First-principles data

Compound, Space group, Case, Functional, Lattice thermal conductivity within one 100 nm grain (a) [W/(m K)], Lattice thermal conductivity within one 100 nm grain (b) [W/(m K)], Lattice thermal conductivity within one 100 nm grain (c) [W/(m K)]
AuAgSe, P2_1, T = 300 K, r2SCAN+rVV10, 0.31, 0.83, 0.70
AuCuS4, P2/c, T = 300 K, r²SCAN, 4.1, 2.0, 4.2